At the hybrid DFT (HSE06) level, C1 Hf3 N1 Zr3 (space group P3, trigonal) (1/1 superlattice) shows a calculated VBM–CBM gap of 0.00 eV. According to DFT (PBEsol), W3Pb (space group Pm-3n) has a calculated VBM–CBM gap of 0.00 eV. At the DFT (r2SCAN) level, C1 Cd2 Si1 Ti4 (space group P2/m, monoclinic) (1/1 superlattice) shows an avg. distance from C to its 6 NNs of 2.120 Å and an avg. distance from Si to its 6 NNs of 2.450 Å. At the DFT (r2SCAN) level, ordered NbSe0.5S0.5 (space group Pmm2, orthorhombic) (4/4 superlattice) shows a crystal density of 7.371 g/cm³, a mean nearest-neighbour distance of 2.569 Å, an a-axis lattice constant of 3.363 Å, a unit-cell parameter b of 3.393 Å, a length of lattice vector c of 23.45 Å and an avg. distance from S to its 6 NNs of 2.547 Å. According to DFT (PBEsol), Ga1 Ni1 Pd1 Si1 Sr1 (space group P4/nmm, tetragonal) (1/1 superlattice) has a formation energy per atom of -0.66 eV per atom. According to DFT (r2SCAN), Ag4 Al2 Ba1 Sr1 (space group C2/m, monoclinic) (2/2 superlattice) has an avg. distance from Ba to its 19 NNs of 3.831 Å and an avg. distance from Sr to its 19 NNs of 3.787 Å. At the MS1 level, hexagonal yttrium oxide (space group P-3m1, trigonal) shows a formation energy per atom of -3.70 eV per atom. As measured, Y2O3 (C) has a formation enthalpy of -1905.3 kJ/mol, or -3.9494 eV/atom (298 K). At the GW (G0W0 from r²SCAN) level, SnSe2 (space group I-42d) shows a median optical transition energy of 5.775 eV. According to DFT (PBEsol), Fe2 Mn2 Nb1 Ta1 (space group Pmma, orthorhombic) (2/2 superlattice) has a cell volume per atom of 12.5 Å3/atom. According to DFT (PBEsol), ordered Ru2Si0.5Ge0.5 (space group P2_1/c, monoclinic) (2/2 superlattice) has a bulk modulus K of 273 GPa. At the DFT (r2SCAN) level, Cu1 La2 Pd2 (space group Cmmm, orthorhombic) shows a cell volume per atom of 23.3 Å3/atom. At the DFT (PBEsol) level, LaZrCo2SiGe (space group P2/m) (1 + 1 superlattice) shows a cell volume per atom of 17.5 Å3/atom. At the DFT (r2SCAN) level, Ag2 Ge3 Pd2 Sr2 Zn1 (space group P-4m2, tetragonal) (1/1 superlattice) shows a formation energy per atom of -0.52 eV per atom. According to vdW-DF2, Co2 Mg1 Si2 Zn3 (space group P3m1, trigonal) has a calculated VBM–CBM gap of 0.00 eV. At the r²SCAN+D3(BJ)-ATM level, Au1 Pd2 W1 (space group R-3m, rhombohedral) shows a DOS within ~0.4 eV of EF of 0.700 states/eV per atom. According to hybrid DFT (HSE06), Ge1 P2 Sb2 Si1 Zn2 (space group P1, triclinic) (3/3 superlattice) has a cell volume per atom of 23.4 Å3/atom. According to AM05, Ir1 S1 Sn1 (space group P2_1/c, monoclinic) has an electron effective mass m* of 1.69 mₑ. At the SCAN level, Ca2 Mo1 O8 W1 (space group I-4, tetragonal) (1/1 superlattice) (remark: doubtful: it includes the strain energy of another functional's geometry) shows a formation energy per atom of -2.84 eV per atom. According to TPSS, FeCoNi2 (space group P4/mmm) (remark: doubtful: it includes the strain energy of another functional's geometry) has a formation energy per atom of -0.07 eV per atom. At the DFT (r2SCAN) level, Rb1 S2 Sc1 (space group R3m, rhombohedral) shows a formation energy per atom of -2.01 eV per atom. At the DFT (r2SCAN) level, TaVPd (space group P21/m) (2 + 2 superlattice) shows a crystal density of 12.09 g/cm³, a mean nearest-neighbour distance of 2.625 Å, an a-axis lattice constant of 6.389 Å, a unit-cell parameter b of 3.149 Å, a length of lattice vector c of 9.237 Å and a ∠(a, c) of the conventional cell of 90.22 °. At the WC level, Au2 Cd2 Cu2 Pd1 (space group Pmm2, orthorhombic) (1/1 superlattice) shows a DOS within ~0.4 eV of EF of 0.317 states/eV per atom. According to hybrid DFT (HSE06), CsAg2IBrCl (space group Pmmn) (2 + 2 superlattice) has a calculated VBM–CBM gap of 3.34 eV. At the PET-OMat-S (machine-learned potential) level, Ag6 In1 Sn1 (space group Cmme, orthorhombic) (2/2 superlattice) shows a formation energy per atom of -0.03 eV per atom. According to SevenNet-l3i5 (machine-learned potential), Al1 Mg4 Y6 Zn1 (space group P2/m, monoclinic) (1/1 superlattice) has a bulk modulus K of 47 GPa. According to PBEsol+U, delafossite copper gallium oxide (space group R-3m, rhombohedral) has an electron effective mass m* of 0.37 mₑ. According to DFT (r2SCAN), Cu2 Mg1 Sn1 Te4 (space group P-42m, tetragonal) has a cell volume per atom of 30.0 Å3/atom. At the PET-MAD-S 1.6 (machine-learned potential) level, Hf4GaGe (space group P4/nbm) (1 + 1 superlattice) shows a cell volume per atom of 19.3 Å3/atom. According to PBEsol+U, AmI3 (space group P63/m) has a magnetic moment of 1.50 μ_B/atom. According to DFT (PBEsol), Al1 Mo2 N1 (space group P-6m2, hexagonal) has a formation energy per atom of -0.39 eV per atom. According to DFT (PBEsol), SmSc2Pd3 (space group P4/mmm) has a magnetic moment of 1.00 μ_B/atom. According to hybrid DFT (HSE06), Ag1 Cd1 Na1 Se2 (space group P3m1, trigonal) has a calculated VBM–CBM gap of 0.72 eV.